MoSBr (space group F-43m) by r2SCAN+rVV10 → magnetic moment 0.00 μB per atom
MgP2 (space group C2/c) by r²SCAN → magnetic moment 0.00 μB per atom
FeHf48Mg15N16 (space group Fmm2) by r²SCAN → magnetic moment 0.00 μB per atom
RbTlHfSe3 (space group P21/m) by r2SCAN+rVV10 → magnetic moment 0.00 μB per atom